DFT results

| Crystal | Case | Method | Remark | Stable charge state for EF from EV to EC in In0.5Ga0.5As [e] |
|---|---|---|---|---|
| a regular As-As bond with added NH near the interface of Al2O3 on As-terminated In0.5Ga0.5As(001) | 1.2 Å into the In0.5Ga0.5As from interface 1, the upper As-terminated (001) face of In0.5Ga0.5As against Al2O3 | r2SCAN meta-GGA | one site in one model; shallow levels aren't counted; a lower structure may be missing; includes a wider rearrangement of the stack | 0.00 |
| near-interface P vacancy in a pseudomorphic In0.5Ga0.5As/InP(001) heterostructure | 8.2 Å inside the InP layer from interface no. 1, 4-fold In coordination | HSE06 hybrid DFT | one site in one model; shallow levels aren't counted | 1 |